Computed values

When the oxidative attack of H2SO5 on the Si–Ge bond of the SiH(OH)2–GeH3 cluster model of SiGe in water (stepwise oxidation by 1 molar preassociated etchant with 3 added explicit waters) is calculated with LC-ωPBE-D3(BJ)/SMD//B3LYP-D4 (remark: this method missed its lab check; in ωB97M-V/SMD it lies below a neighboring minimum, so is no barrier from that side), the Gibbs energy of the second transition state relative to the separated reactants (H transfer, 25 °C) is 39.6 kJ/mol.

When Cd migration by the vacancy mechanism in RuAl [Pm-3m] (on Al's site, paired with a vacancy of Al, rich limits set by the pure elements or spontaneous vacancies, ignoring other compounds) is calculated with PBEsol on r2SCAN geometries (remark: the same calculation in r2SCAN missed its lab check; a structure wasn't relaxed in its final electronic state; an upper bound; the vacancy wasn't relaxed in its final electronic state; diffusion in real samples may be far faster), the activation energy of diffusion with equilibrium vacancies (Ru-rich) is 5.58 eV and the activation energy of diffusion with equilibrium vacancies (Al-rich) is 6.84 eV.

When an O atom (bonded to C, and to Ti of the surface) of intact adsorbed HCOOH on chlorinated rutile TiO2(110), with 2.6 terminal Cl and 2.6 bridging Cl per nm² (adsorbate coverage of 0.87 per nm²) is calculated with PBEsol ΔSCF on r2SCAN+rVV10 geometries (remark: its lab check passed, but had no case like this), the core-level O 1s binding energy (from the vacuum level of the adsorbate-free surface, calibrated to one measured line) is 538.67 eV and the core-level O 1s binding-energy shift (relative to the substrate's own line) is 2.14 eV.

When a Cu_Al center in niobium trialuminide [I4/mmm, no. 139] (lowest-energy inequivalent site) is calculated with r2SCAN (remark: not checked against measurements), the solution energy (against bulk Cu and bulk Al) is 0.72 eV.

We ran G0W0@ωB97X-D3(BJ)//ωB97X-D3(BJ) on gaseous SnH(NMe2) (name: (dimethylamido)hydridotin) and found that its binding energy of occupied level 1 (counted from the highest, with levels of like energy grouped) is 8.6 eV.

When O-deficient orthorhombic Pca2_1 ZrO2 with uncompensated vacancies on 3.12% of the O sites (Zr32O62 supercell in its lowest-energy orientation, clamped to the +2% biaxially strained (001) plane of the polar phase) is calculated with HSE06 on r2SCAN+rVV10 geometries (remark: not checked against measurements), the highest filled level relative to the polar Pca21 film's (aligned at the anions) is 0.00 eV and the lowest empty level relative to the polar Pca21 film's (aligned at the anions) is 0.01 eV.

We ran r2SCAN on HSE06 geometries on a Rh_i center in 4H-silicon carbide [P63mc, no. 186] (4H phase, S = 1/2 center with net charge 0 e, local symmetry close to C1) and found that its net spin on all the C atoms is 0.65 electrons, its net spin on all the Rh atoms is 0.24 electrons and its net spin on all the Si atoms is 0.12 electrons.

We ran ωB97M-V/SMD//B3LYP-D4 on the Ge(SiH3)3-H cluster modelling SiGe, with its Ge-H bond oxidized by H2O2 + NH3 in aqueous solution (concerted oxidation pathway, 3 extra explicit waters, 1 mol L⁻¹ pre-associated etchant) (remark: this method missed its lab check; probably too high, as this functional overestimates saddles with a long O-O bond) and found that its Gibbs energy of the transition state relative to the separated reactants (Ge-O forms, H-O forms, Ge-H breaks, O-O breaks and H transfer, 25 °C) is 152.2 kJ/mol.

When the gas-phase abstraction Ru(dmbd)(CO)3 + O → Ru(CH3C(CH2)C(CH2)CH2)(CO)3 + OH (dmbd: 2,3-dimethylbutadiene) is calculated with transition-state theory with Eckart tunneling on ωB97M-V//ωB97X-D3(BJ) (remark: not checked against measurements; in ωB97M-V at 300 °C it's limited by collisions, so only an upper bound; overstated, as the saddle lies below the reactants; the pair may be trapped as a complex), the log10 of the reaction probability per collision (100 °C, high-pressure limit) is 0.0, the log10 of the reaction probability per collision (200 °C, high-pressure limit) is 0.0, the log10 of the reaction probability per collision (300 °C, high-pressure limit) is 0.0 and the log10 of the reaction probability per collision (400 °C, high-pressure limit) is 0.0.

When a Nb_Si center in tungsten disilicide [I4/mmm, no. 139] (chemical potentials bounded by the elemental phases or spontaneous vacancy formation, competing compounds not considered) is calculated with r2SCAN (remark: not checked against measurements; may not be converged with the cell's size), the solution energy (W-rich, Nb from bulk Nb) is 2.28 eV and the solution energy (Si-rich, Nb from bulk Nb) is 2.75 eV.

When the rearranged defect that replaces one Ti with B in titanium disilicide [Cmcm, no. 63] is calculated with RPBE (remark: not checked against measurements), the formation energy relative to that of B's most stable site (extreme Ti-rich limit, where a native defect costs no energy) is 3.74 eV, the formation energy relative to that of B's most stable site (extreme Si-rich limit, where a native defect costs no energy) is 0.46 eV and the formation energy relative to that of B's most stable site (chemical potentials midway between their two extremes) is 2.10 eV.

We ran HSE06 ΔSCF on r2SCAN geometries on the Ca_Ga–Li_Ga center in monoclinic gallium oxide (charge -1, on the Ga site with 4 O at 1.84 to 1.87 Å and the Ga site with 6 O at 1.94 to 2.07 Å, atom: Ca with 7 O at 2.16 to 2.89 Å, part of the defect) (remark: such values missed their lab check, which had only other elements) and found that its core-level Ca 2p binding-energy shift (relative to Ca on Ga's site at charge -1) is 0.94 eV.

When a Ga atom (bonded to 4 O; 2.93 Å from the defect) at interstitial H (charge -1; as a hydroxyl; nearest metals Ga at 2.4 Å, Ga at 2.5 Å, Ga at 2.9 Å, Ga at 3.0 Å and Ga at 3.2 Å) in a-GaZnO (Ga:Zn = 5:1) is calculated with HSE06 on r2SCAN geometries (remark: such values missed their lab check; a learned potential made the glass; metals trap two of the electrons; includes a lasting rearrangement of the glass), the quadrupole coupling C_Q of ⁷¹Ga is -23.6 MHz.

We ran HSE06 on r2SCAN geometries on an In atom (with a share of the trapped electrons; neighbours O at 2.19, 2.23, 2.25, 2.36 and 2.62 Å; nearest metal Zn at 2.95 Å; 1.92 Å from the defect) at an O vacancy (charge 0; the missing O was bonded to 1 In and 3 Zn; nearest metals In at 1.9 Å, Zn at 2.0 Å, Zn at 2.3 Å, Zn at 2.4 Å and In at 2.9 Å) in a-InZnO (In:Zn = 1:1) (remark: such values missed their lab check, which had only other elements; a learned potential made the glass; it may ionize in a larger cell) and found that its quadrupole coupling C_Q of ¹¹⁵In is -120 MHz and its field-gradient asymmetry η is 0.68.

When the F_O–Hf_Si center in alpha-quartz silica (charge 0, spin 1/2, about C1 symmetry, nucleus: F with 1 Hf at 1.99 Å and 1 Si at 2.18 Å, part of the defect, 2.18 Å from the atom with the most spin) is calculated with r2SCAN on HSE06 geometries (remark: this charge is never the stable one; in a test radical the isotropic part was over 25% off the all-electron value), the isotropic ¹⁹F hyperfine coupling a is 567 MHz and the axial ¹⁹F hyperfine coupling b (A∥ = a + 2b) is 205 MHz.

We ran RPBE on rescaled rev-vdW-DF2 geometries on the Ni/Si-terminated NiSi(010) slab with Nb substituted for one of its top-layer Si atoms (axis convention b < a < c) (remark: the same calculation in rev-vdW-DF2 missed its lab check on pure metals) and found that its substitution energy (Nb taken from solid Nb, Si returned to solid Si) is 1.14 eV and its segregation energy (from the like site 5.0 Å deep, negative if this site is favored) is -0.71 eV.